Compound & Space group & Case & Theory & Lowest optical-branch frequency at the BZ center (negative for an imaginary mode) [1/cm] \\
\hline
Cu$_2$ZnSiS$_4$ (CZSiS) & Pmn2$_1$ & +1.5% biaxial strain in the (001) plane & GGA-PBEsol & 63.25 \\